monoclinic S2 Se1 Ta2 in No. 11 by r2SCAN → states at the Fermi level per eV per atom of its element (Ta 5d) 0.79, states at the Fermi level per eV per atom of its element (Se 4p) 0.13, states at the Fermi level per eV per atom of its element (S 3p) 0.12
Nb3AlC in Cmcm by r2SCAN → states at the Fermi level per eV per atom of its element (Nb 4d) 0.59, states at the Fermi level per eV per atom of its element (Al 3p) 0.099, states at the Fermi level per eV per atom of its element (C 2p) 0.066
monoclinic Ag3 Br2 F6 Tc1 in No. 12 by r2SCAN → states at the Fermi level per eV per atom of its element (Ag 4d) 0.46, states at the Fermi level per eV per atom of its element (Tc 4d) 1.71, states at the Fermi level per eV per atom of its element (Br 4p) 0.55, states at the Fermi level per eV per atom of its element (F 2p) 0.22
monoclinic Au1 Hf1 Pd1 in No. 12 by r2SCAN → states at the Fermi level per eV per atom of its element (Hf 5d) 0.48, states at the Fermi level per eV per atom of its element (Pd 4d) 0.083, states at the Fermi level per eV per atom of its element (Au 5d) 0.040